We ran DFT (r2SCAN) on Cu2LaSn (Pmmn, #59) and found that its average volume of lanthanum atoms by Bader partitioning is 23.5 Å³, its average volume of copper atoms by Bader partitioning is 17.4 Å³ and its average volume of tin atoms by Bader partitioning is 25.8 Å³.
When C8Sr (P6/mmm, #191) is calculated with DFT (r2SCAN), the average volume of strontium atoms by Bader partitioning is 23.9 Å³ and the average volume of carbon atoms by Bader partitioning is 10.0 Å³.
When GdCoIn5 (P4/mmm) is calculated with DFT (r2SCAN), the average volume of gadolinium atoms by Bader partitioning is 18.9 Å³, the average volume of cobalt atoms by Bader partitioning is 15.8 Å³ and the average volume of indium atoms by Bader partitioning is 24.1 Å³.
We ran r2SCAN+rVV10 on CsLiSe3Th (Cmcm, #63) and found that its average volume of cesium atoms by Bader partitioning is 38.4 Å³, its average volume of lithium atoms by Bader partitioning is 3.6 Å³, its average volume of thorium atoms by Bader partitioning is 22.1 Å³ and its average volume of selenium atoms by Bader partitioning is 40.8 Å³.
We ran DFT (r2SCAN) on GeP2Zr4 (Cmcm, #63) and found that its average volume of zirconium atoms by Bader partitioning is 16.1 Å³, its average volume of germanium atoms by Bader partitioning is 28.1 Å³ and its average volume of phosphorus atoms by Bader partitioning is 23.4 Å³.
When Bi4PbS7 (Cm, #8) is calculated with r2SCAN+rVV10, the average volume of lead atoms by Bader partitioning is 24.6 Å³, the average volume of bismuth atoms by Bader partitioning is 22.2 Å³ and the average volume of sulfur atoms by Bader partitioning is 28.1 Å³.
When CsF4Sb (Pbam, #55) is calculated with DFT (r2SCAN), the average volume of cesium atoms by Bader partitioning is 34.6 Å³, the average volume of antimony atoms by Bader partitioning is 19.7 Å³ and the average volume of fluorine atoms by Bader partitioning is 16.2 Å³.
We ran r2SCAN+U on MgMn5Ti(PO4)6 (P1) and found that its average volume of magnesium atoms by Bader partitioning is 4.8 Å³, its average volume of manganese atoms by Bader partitioning is 10.3 Å³, its average volume of titanium atoms by Bader partitioning is 6.9 Å³, its average volume of phosphorus atoms by Bader partitioning is 2.8 Å³ and its average volume of oxygen atoms by Bader partitioning is 15.9 Å³.